{"formula": "amorphous Al54Ta30Nb16 oxide", "xc": "r2SCAN meta-GGA", "remark": "a learned potential made the glass", "zero-frequency dielectric constant": 12.3}